Crystal; System; Method; Remark; Result
an O vacancy with added S near the interface of amorphous HfO2 on amorphous SiO2; 1.2 Å into the amorphous HfO2 from interface 1; HISS; "one site in one model; a nearby site is lower; a lower state of another sort isn't counted; a lower structure may be missing; includes a wider rearrangement of the stack; not checked against measurements"; "passivation energy ΔE_pass relative to solid orthorhombic S8 (negative = exothermic), EF at midgap of amorphous HfO2 -0.92 eV; passivation energy by reaction with H2S and release of H2, negative if exothermic, Fermi level at midgap of amorphous HfO2 -0.42 eV"
oxygen-vacancy–sulfur complex near the interface of an amorphous SiO2 film on amorphous InGaZnO4; in the amorphous InGaZnO4, 1.3 Å away from interface 1; HSE06 hybrid DFT; "one site in one model; a lower structure may be missing; the passivant doesn't stay bonded at the defect; includes a wider rearrangement of the stack; an unsure charge correction; its depth differs with its charge; not checked against measurements"; "passivation energy ΔE_pass relative to solid orthorhombic S8 (negative = exothermic), EF at midgap of amorphous InGaZnO4 -2.79 eV; passivation energy by reaction with H2S and release of H2, negative if exothermic, Fermi level at midgap of amorphous InGaZnO4 -2.36 eV"